DFT-r2SCAN gives Y2AuZn3Ga4 (P-4m2) a lattice constant a of 4.152 Å and a cell length c of 10.62 Å.